Computed values

Compound; Case; Functional; Remark; Result
the gas-phase oxidative addition RuCl4 + N2H4 → Ru(NH2)2Cl4; -; r2SCAN-D4 on a saddle from the learned potential OrbMol-v2; "not checked against measurements; DFT didn't confirm this saddle; a ground state's spin is unsure"; electronic energy of the transition state for step 2 of 2 on the singlet pathway relative to the separated reactants 32.6 kJ/mol
gas-phase oxidative addition of HBr to Ni(CO)3 to form NiHBr(CO)3; -; PBE0-D3(BJ) on a saddle from the learned potential OrbMol-v2; "not checked against measurements; DFT didn't confirm this saddle"; electronic energy of the transition state for step 2 of 2 on the singlet pathway relative to the separated reactants 31.2 kJ/mol
gas-phase ligand exchange Mo(CH2CHCH2)Cp(CO)2 + Al(CH3)3 → Mo(CH3)Cp(CO)2 + Al(CH2CHCH2)(CH3)2; -; ωB97M-V on a saddle from the learned potential OrbMol-v2; "not checked against measurements; DFT didn't confirm this saddle"; electronic energy of the transition state for step 1 of 2 on the singlet pathway relative to the separated reactants 114.9 kJ/mol
gas-phase oxidative addition WCp2 + N2H4 → W(NH2)2Cp2; -; ωB97M-V on a saddle from the learned potential OrbMol-v2; "not checked against measurements; DFT didn't confirm this saddle; strong spin-orbit coupling is left out"; "relative electronic energy ΔE of the singlet TS (separated reactants as zero) 175.4 kJ/mol; transition-state electronic energy relative to the separated reactants, triplet path 186.5 kJ/mol"
the gas-phase protolysis Rh(hfac)(CO)2 + N2H4 → Rh(NH2NH)(CO)2 + Hhfac; Hhfac: hexafluoroacetylacetone (enol), hfac: hexafluoroacetylacetonate; PBE0-D3(BJ) on a saddle from the learned potential OrbMol-v2; "not checked against measurements; DFT didn't confirm this saddle"; electronic energy of the transition state for step 2 of 2 on the singlet pathway relative to the separated reactants 11.8 kJ/mol
gas-phase oxidative addition Ru(PhEt) + CH4 → RuH(PhEt)(CH3); PhEt: ethylbenzene; PW6B95-D3(BJ) on a saddle from the learned potential OrbMol-v2; "not checked against measurements; DFT didn't confirm this saddle"; "electronic energy of the transition state for step 1 of 2 on the singlet pathway relative to the separated reactants 85.4 kJ/mol; electronic energy of the transition state for step 2 of 2 on the singlet pathway relative to the separated reactants 24.7 kJ/mol"
homogeneous gas reaction IrH(PF3)4 + SiH2 → Ir(SiH3)(PF3)4 (bond insertion); -; PBE0-D3(BJ) on a saddle from the learned potential OrbMol-v2; "not checked against measurements; DFT didn't confirm this saddle"; relative electronic energy ΔE of the singlet TS (separated reactants as zero) 17.8 kJ/mol
the gas-phase oxidative addition Ni(CO)3 + N2H4 → Ni(NH2)2(CO)3; -; PW6B95-D3(BJ) on a saddle from the learned potential OrbMol-v2; "not checked against measurements; DFT didn't confirm this saddle"; transition-state electronic energy relative to the separated reactants, triplet path 240.9 kJ/mol
gas-phase oxidative addition of Si2H6 to CoCl2 to form Co(SiH3)2Cl2; -; PBE0-D3(BJ) on a saddle from the learned potential OrbMol-v2; "not checked against measurements; DFT didn't confirm this saddle"; transition-state electronic energy relative to the separated reactants (doublet path, step 2 of 2) 56.8 kJ/mol
gas-phase reaction Ta(NH2)3Br2 + NH3 → Ta(NH2)4Br + HBr; -; PW6B95-D3(BJ) on a saddle from the learned potential OrbMol-v2; "not checked against measurements; DFT didn't confirm this saddle"; relative electronic energy ΔE of the singlet TS (separated reactants as zero) 47.9 kJ/mol
gas-phase oxidative addition Rh(EtCp) + GeH4 → RhH(EtCp)(GeH3); -; PW6B95-D3(BJ) on a saddle from the learned potential OrbMol-v2; "not checked against measurements; DFT didn't confirm this saddle"; triplet TS2 electronic energy versus separated reactants, 2-step path -102.2 kJ/mol
the gas-phase oxidative addition Ir(C2H4)Cp + N2H4 → Ir(C2H4)(NH2)2Cp; -; PW6B95-D3(BJ) on a saddle from the learned potential OrbMol-v2; "not checked against measurements; DFT didn't confirm this saddle"; relative electronic energy ΔE of the singlet TS (separated reactants as zero) 48.5 kJ/mol